When rhombohedral AuLi$_{4}$H$_{3}$ [R-3m, rhombohedral] is calculated with vdW-DF3-opt2, the energy of formation is -0.45 eV per atom.

We ran r2SCAN+rVV10 on monoclinic ZrRbCl$_{5}$ [C2/m, monoclinic] and found that its energy of formation is -2.24 eV per atom.

When NbMo [Pm-3m] is calculated with DFT-r2SCAN, the energy of formation is -0.13 eV per atom.

We ran DFT-r2SCAN on tetragonal Zr$_{2}$BC$_{2}$ [I4/mmm, tetragonal] and found that its energy of formation is -0.72 eV per atom.

When T2-W$_{5}$SiB$_{2}$ is calculated with DFT-PBEsol, the energy of formation is -0.32 eV per atom.

When trigonal TaAs$_{2}$S$_{2}$ [P3m1, trigonal] is calculated with r2SCAN+D3, the energy of formation is -0.70 eV per atom.

We ran DFT-r2SCAN on hexagonal BeScC [P-6m2, hexagonal] and found that its energy of formation is -0.55 eV per atom.

Experiment gives Na2Si2O5 (Pbcn) a formation enthalpy of -589.22 kcal/mol (α, 298 K, form stable above 951 K). When alpha-Na$_{2}$Si$_{2}$O$_{5}$ is calculated with r2SCAN+rVV10, the energy of formation is -2.75 eV per atom.

We ran DFT-r2SCAN on rhombohedral WTiRb$_{2}$O$_{6}$ [R3m, rhombohedral] and found that its energy of formation is -2.55 eV per atom.

When tetragonal V$_{3}$Ca$_{2}$CsO$_{10}$ [P4/mmm, tetragonal] is calculated with DFT-r2SCAN, the energy of formation is -2.75 eV per atom.

We ran DFT-r2SCAN on Li2YReO6 [R3] and found that its energy of formation is -2.45 eV per atom.

When tetragonal Al$_{2}$ZnGeN$_{4}$ [I-42m, tetragonal] is calculated with r2SCAN+rVV10, the energy of formation is -1.03 eV per atom.

We ran DFT-r2SCAN on orthorhombic AuTh [Cmcm, orthorhombic] and found that its energy of formation is -0.67 eV per atom.

When hexagonal BaNaAs [P-62m, hexagonal] is calculated with r2SCAN+rVV10, the energy of formation is -1.08 eV per atom.

We ran rev-vdW-DF2 on rhombohedral In$_{2}$Se$_{2}$S [R3m, rhombohedral] and found that its energy of formation is -0.51 eV per atom.

When tetragonal Au$_{5}$Ag [P4/mmm, tetragonal] is calculated with DFT-r2SCAN, the energy of formation is -0.03 eV per atom.

When orthorhombic Sr$_{3}$H$_{3}$I$_{2}$Br [Cmme, orthorhombic] is calculated with r2SCAN+rVV10, the energy of formation is -1.46 eV per atom.

When orthorhombic CuRb$_{3}$Si$_{4}$ [Pmmn, orthorhombic] is calculated with r2SCAN+rVV10, the energy of formation is -0.12 eV per atom.

When Li2SbAs [P212121] is calculated with DFT-r2SCAN, the energy of formation is -0.51 eV per atom.

We ran r2SCAN+rVV10 on orthorhombic NbTaN$_{2}$I$_{2}$ [Pmm2, orthorhombic] and found that its energy of formation is -0.95 eV per atom.

We ran DFT-r2SCAN on Au5Hg [C2/m] and found that its energy of formation is 0.03 eV per atom.

When hexagonal HgPdLa [P-62m, hexagonal] is calculated with DFT-r2SCAN, the energy of formation is -0.79 eV per atom.

When trigonal MgCaAsI [P3m1, trigonal] is calculated with HSE06+D3, the energy of formation is -1.29 eV per atom.

When monoclinic TiVO$_{6}$H$_{4}$ [C2, monoclinic] is calculated with r2SCAN+rVV10, the energy of formation is -2.01 eV per atom.